DFT results

We ran r2SCAN on r2SCAN+rVV10 geometries on a C atom (in C8H10O2Ru; bonded to 3 H and C; one of 2 alike) of the adsorbed product of the step Ru(dmbd)(CO)3 → Ru(dmbd)(CO)2* + CO (dmbd = 2,3-dimethylbutadiene) on OH-terminated m-HfO$_{2}$($\bar{1}$11) (terminal OH: 2.3 nm⁻², bridging OH: 2.3 nm⁻²) (coverage 0.76 × 10¹⁴ cm⁻²) (remark: the product may have lower forms) and found that its Bader atomic charge q(C) in the electronic ground state is 0.00 e, its final-state Bader charge of C, including the core-hole charge is -1.13 e, its extra electrons in the adsorbate's Bader volumes with the core hole relative to the ground state (overestimate of charge transfer) is 0.08 and its max–min spread in initial-state C 1s chemical shifts among like atoms is 0.13 eV.